{"formula": "InGaZnO₄ quenched into the amorphous state at 270 K ps⁻¹", "case": "metal atom (of those within 4 Å) whose 1s level changes most at an O vacancy (charge +2)", "xc": "r2SCAN ΔSCF", "remark": "not checked against measurements; a learned potential made the glass; some sites include a lasting rearrangement of the glass", "dispersion (1 s.d.) of zinc 2p core-level shifts among the 12 such sites occupied by zinc [eV]": 0.35}